At the HSE06-D3(BJ)//r²SCAN+rVV10 with a ωB97M-V cluster correction level, the etch step (*O)2SiCl2 + HCl(g) + H2O(g) → (*O)SiCl3 + *OH + H2O(g) (HCl breaking the Si-O back bond, with H2O as the proton's relay; once the site has reacted with 1 HCl) on amorphous SiO2 with 4.1 OH per nm² (at the Si that starts bonded to O at 1.60, O at 1.61, Cl at 2.02 and Cl at 2.04 Å, whose 1.61 Å bond breaks, 1.45 nm² cell) (remark: not checked against measurements; a proton is already shared or passed in the adsorbed state; one patch of a glass that a learned potential made; one site of one small amorphous model; the surface is metastable, as it has a lower form) shows an energy change on co-adsorbing the two unreacted molecules (negative means bound) of -1.08 eV.